DFT results

DFT-r2SCAN predicts that MnPd8Al2 (Immm) has a nearest neighbours (Pd–Al) of 2.55 Å and a nearest neighbours (Mn–Pd) of 2.66 Å.

r2SCAN+rVV10 predicts that KNaTeBr6 (P312) has a nearest neighbours (Te–Br) of 2.72 Å, a nearest neighbours (Na–Br) of 2.91 Å and a nearest neighbours (K–Br) of 3.23 Å.

r2SCAN+rVV10 gives Rb2SeI4 (I4/mmm) a nearest neighbours (Se–I) of 2.83 Å and a nearest neighbours (Rb–I) of 3.72 Å.

r2SCAN+U predicts that Li3CoMnO6 (C2) has a nearest neighbours (Co–O) of 1.83 Å, a nearest neighbours (Mn–O) of 1.87 Å and a nearest neighbours (Li–O) of 2.00 Å.

DFT-r2SCAN gives Y5PdAl4 (P4/mmm) a nearest neighbours (Y–Pd) of 3.04 Å and a nearest neighbours (Y–Al) of 3.11 Å.

DFT-r2SCAN gives Li14MgSi4 (I-42d) a nearest neighbours (Li–Si) of 2.61 Å, a nearest neighbours (Li–Li) of 2.64 Å and a nearest neighbours (Li–Mg) of 2.84 Å.

DFT-r2SCAN gives Cr2MnCo5 (I4/mmm) a nearest neighbours (Co–Co) of 2.47 Å, a nearest neighbours (Cr–Cr) of 2.47 Å and a nearest neighbours (Mn–Co) of 2.47 Å.

r2SCAN+U gives CsLiNpBr5 (C2/c) a nearest neighbours (Li–Br) of 2.55 Å, a nearest neighbours (Np–Br) of 2.90 Å and a nearest neighbours (Cs–Br) of 3.54 Å.

DFT-r2SCAN predicts that Zr3VSe6 (R-3) has a nearest neighbours (V–Se) of 2.62 Å and a nearest neighbours (Zr–Se) of 2.70 Å.

r2SCAN+U+rVV10 gives CuPuBr5 (C2/c) a nearest neighbours (Cu–Br) of 2.40 Å and a nearest neighbours (Pu–Br) of 2.73 Å.

DFT-r2SCAN predicts that BaPdPtSn (R3m) has a nearest neighbours (Pt–Sn) of 2.70 Å, a nearest neighbours (Pd–Sn) of 2.72 Å and a nearest neighbours (Ba–Pd) of 3.28 Å.

r2SCAN+rVV10 predicts that Y3GaTe6 (Cmc21) has a nearest neighbours (Ga–Te) of 2.61 Å and a nearest neighbours (Y–Te) of 3.02 Å.

DFT-r2SCAN predicts that Sc2Ta4Sn3C3 (C2/c) has a nearest neighbours (Ta–C) of 2.17 Å, a nearest neighbours (Sc–C) of 2.30 Å and a nearest neighbours (Sc–Sn) of 2.97 Å.

r2SCAN+rVV10 predicts that Tl3Sc3US8 (R-3m) has a nearest neighbours (Sc–S) of 2.60 Å, a nearest neighbours (U–S) of 2.69 Å and a nearest neighbours (Tl–S) of 3.20 Å.

DFT-r2SCAN predicts that Ba5RhAg2 (C2/c) has a nearest neighbours (Ba–Rh) of 3.03 Å and a nearest neighbours (Ba–Ag) of 3.34 Å.

r2SCAN+U+rVV10 predicts that BSCCO-2212 (Sr2CaBi2Cu2O8) (Ccc2) has a nearest neighbours (Cu–O) of 1.91 Å, a nearest neighbours (Bi–O) of 2.01 Å, a nearest neighbours (Ca–O) of 2.45 Å and a nearest neighbours (Sr–O) of 2.54 Å.

DFT-r2SCAN gives CaFeBN (P4/nmm) a nearest neighbours (B–N) of 1.37 Å, a nearest neighbours (Fe–B) of 2.25 Å and a nearest neighbours (Ca–N) of 2.45 Å.

DFT-r2SCAN predicts that Ba2SrCu3F14 (C2/c) has a nearest neighbours (Cu–F) of 1.86 Å, a nearest neighbours (Sr–F) of 2.40 Å and a nearest neighbours (Ba–F) of 2.67 Å.

DFT-r2SCAN gives LaW2B6 (Immm) a nearest neighbours (B–B) of 1.76 Å, a nearest neighbours (W–B) of 2.27 Å and a nearest neighbours (La–B) of 2.86 Å.

DFT-r2SCAN predicts that Sc2RhSn6 (Cmmm) has a nearest neighbours (Rh–Sn) of 2.72 Å, a nearest neighbours (Sn–Sn) of 2.94 Å and a nearest neighbours (Sc–Sn) of 3.09 Å.

DFT-r2SCAN predicts that La2Ni2Al3 (C2/m) has a nearest neighbours (Ni–Al) of 2.44 Å and a nearest neighbours (La–Ni) of 2.98 Å.

DFT-r2SCAN predicts that La2NiPt6B (R-3m) has a nearest neighbours (Pt–B) of 2.11 Å, a nearest neighbours (Ni–Pt) of 2.56 Å and a nearest neighbours (La–Pt) of 3.07 Å.

DFT-r2SCAN predicts that CsNaOs2O8 (P-3m1) has a nearest neighbours (Os–O) of 1.74 Å, a nearest neighbours (Na–O) of 2.35 Å and a nearest neighbours (Cs–O) of 3.16 Å.

r2SCAN+rVV10 predicts that YbCl3 (P42/mnm) has a nearest neighbours (Yb–Cl) of 2.59 Å.